[harmonic transition-state theory on RPBE//rev-vdW-DF2] reaction Mo(PhEt)2* + O* → Mo(PhEt)* + cyclo[C(CH2CH3)CHCH(O)CHCHCH]* on Mo(111), PhEt: ethylbenzene (remark: only an estimate, as no saddle converged): lg(k_f/s⁻¹) at 200 °C, site-normalised, unit coverages = 7.4, lg(k_f/s⁻¹) at 300 °C, site-normalised, unit coverages = 8.2, lg(k_f/s⁻¹) at 400 °C, site-normalised, unit coverages = 8.8, log10 k_b (s⁻¹ per site, unit coverages) at 300 °C = -10.8
[harmonic transition-state theory on optB88-vdW//rev-vdW-DF2] decomposition of adsorbed CCHC(C)CHCHCC to adsorbed CCHCCHCHCC and adsorbed atomic carbon on the Ru(0001) surface (remark: the same calculation in rev-vdW-DF2 missed its lab check on barriers): log10(k_f/s⁻¹) at 200 °C = 2.4, log10(k_f/s⁻¹) at 300 °C = 4.4, log10(k_f/s⁻¹) at 400 °C = 5.8, log10 k_b (s⁻¹ per site, unit coverages) at 300 °C = 3.3